Simulation summary

DFT-PBEsol gives antifluorite potassium hexachlororhenate (uniaxial strain ε = +1.5% along [001]) (remark: not the ground state) a highest spin moment of any atom of 2.293 μ_B, a ΔE vs. the undeformed cell of 0.231 meV atom⁻¹ and a uniaxial stress (tension positive) of 0.251 GPa. Measurements on unstrained K2ReCl6 (Fm-3m) find an ordered moment of 2.6 μB (for Re, neutron diffraction).

DFT-PBEsol gives Au<sub>7</sub>Ru in I4/mmm, tetragonal a heat of formation of 0.22 eV/atom.

DFT (r2SCAN) gives GaAlLi<sub>2</sub>K<sub>4</sub>P<sub>4</sub> in I222, orthorhombic (P = 8 GPa) an average electron effective mass of 0.63 m_0.

HSE06+D3(BJ) gives C<sub>13</sub>H<sub>10</sub>N<sub>4</sub>S<sub>5</sub> in C2, monoclinic a calculated min. direct gap of 1.315 eV.

SCAN+rVV10 predicts that BiTiBaNaO₆ in F4̄3m, no. 216 (+0.5% biaxial strain in the (001) plane) has a ΔE vs. the undeformed cell of 0.530 meV atom⁻¹ and an average in-plane stress (tensile positive) of 1.745 GPa.

mBEEF predicts that SnInFe<sub>10</sub> in C2/m, monoclinic (remark: doubtful: it includes the strain energy of another functional's geometry) has a heat of formation of 0.00 eV/atom.

SOGGA gives Pd<sub>5</sub>Ti<sub>3</sub> in P4/mmm, tetragonal (uniaxial strain ε = -2.4% along [100]) a DOS near E<sub>F</sub> (about ±0.2 eV) of 0.698 states/eV per atom, a ΔE vs. the undeformed cell of 1.091 meV atom⁻¹ and a uniaxial stress (tension positive) of -0.463 GPa.

r2SCAN-L gives Ni<sub>2</sub>Pt<sub>3</sub>Pd<sub>2</sub> in I4mm, tetragonal a net spin moment of 0.33 μ_B/atom.

DFT (LDA) predicts that Ni5SnS2 in I4/mmm (on the lattice of Ni5GeS2) has a DOS near E<sub>F</sub> (about ±0.2 eV) of 0.569 states/eV per atom.

DFT (r2SCAN) gives Zn<sub>2</sub>MgBa in R3m, rhombohedral a volume per atom of 27.5 Å³/atom.

hybrid DFT (HSE06) predicts that nickel germanide (NiGe) in C2/m, monoclinic (+1% equibiaxial strain in (001)) has a DOS near E<sub>F</sub> (about ±0.2 eV) of 0.244 states/eV per atom, a ΔE vs. the undeformed cell of 2.242 meV atom⁻¹ and an average in-plane stress (tensile positive) of 2.774 GPa.

DFT (r2SCAN) gives Pd<sub>3</sub>Mg<sub>3</sub>P<sub>4</sub> in P-43m, cubic a heat of formation of -0.41 eV/atom.